According to optB88-vdW//rev-vdW-DF2, the OH adlayer on the Al-terminated NiAl(100) surface (1.0 nm² cell) (remark: not checked against measurements) has a mean formation energy per adsorbate (1.0 per nm², against H2O(g) and H2(g)) of -1.99 eV, a mean formation energy per adsorbate (4.0 per nm², against H2O(g) and H2(g)) of -2.01 eV, a mean formation energy per adsorbate (6.0 per nm², against H2O(g) and H2(g)) of -1.99 eV, a mean formation energy per adsorbate (8.0 per nm², against H2O(g) and H2(g)) of -1.92 eV, a mean formation energy per adsorbate (10.0 per nm², against H2O(g) and H2(g)) of -1.89 eV and a mean formation energy per adsorbate (12.1 per nm², against H2O(g) and H2(g)) of -1.89 eV. At the rev-vdW-DF2 level, atomic nitrogen adsorbed as a layer on Si/Ti-terminated Ti₅Si₃(0001) (1.44 nm² cell) (remark: not checked against measurements; the surface itself rearranges; may be far too high, as forms that rebuild the surface were set aside) shows a mean formation energy per adsorbate (16.7 per nm², against N2(g)) of -1.56 eV.